rhombohedral Y2BiSbO6 (R3) was studied in rMGGAC, where its electron band mass equals 0.65 mₑ. tetragonal ordered ZnSe0.5Te0.5 (I-42d) was studied in r²SCAN+rVV10, where its electron band mass equals 0.12 mₑ. Within HSE06+D3(BJ), Th2S2SeH2 (R-3m) is found to have an electron band mass of 0.62 mₑ. Within OFR2, Hf2SiGeO8 (I-4m2) is found to have an electron band mass of 0.56 mₑ. monoclinic ordered Sn0.5Ge0.25Si0.25 (P21/m) was studied in r²SCAN (remark: doubtful: the gap is so narrow that the bands may be inverted), where its electron band mass equals 0.08 mₑ. Within r²SCAN+D3(BJ), Nb2Mo2O11 (R-3m) is found to have an electron band mass of 0.69 mₑ. Within SCAN+rVV10, orthorhombic K2AgAuZrTe4 (C222) (remark: doubtful) is found to have an electron band mass of 0.53 mₑ. trigonal Sr3AsP (P3m1) was studied in r²SCAN, where its electron band mass equals 0.45 mₑ.